[r²SCAN on HSE06 geometries] orthorhombic hafnia (space group Pca21), silicon substitutional on hafnium next to a fluorine substitutional on oxygen, charge 0, spin 1/2, on the O site with 3 Hf at a mean 2.10 Å, about C1 symmetry, nucleus: O with 1 Si at 1.69 Å and 2 Hf at 2.17 to 2.34 Å, 1.69 Å from the atom with the most spin (remark: this charge is never the stable one; the electron may be partly the host's own; in a test radical the isotropic part was over 25% off the all-electron value): isotropic ¹⁷O hyperfine coupling a = -81.4 MHz, axial ¹⁷O hyperfine coupling b (A∥ = a + 2b) = -11.0 MHz
[r²SCAN+rVV10] amorphous SiO2 with 4.1 OH per nm², band of the bend of OH bonded to Si (mixed with the motion of the slab's own bonds; the higher in wavenumber of 2 such; one mode per cell) at the reacting site before the step O-H* + SiPh(OMe)3 → O-SiPh(OMe)2* + MeOH, 1.5 nm² cell (remark: not checked against measurements; one small patch, and a learned potential made the glass; less sure, as it couples to atoms that were held): infrared intensity (per cell, field normal to the surface) = 79 km/mol
[DD-PBE0 on HSE06 geometries] α-aluminum oxide (space group R-3c), vanadium substitutional on aluminum, charge +1, spin 1/2, about C1 symmetry, nucleus: V with 6 O at 1.80 to 2.00 Å, part of the defect and with the most spin: net spin on the atom (in its Voronoi cell) = 0.962 electrons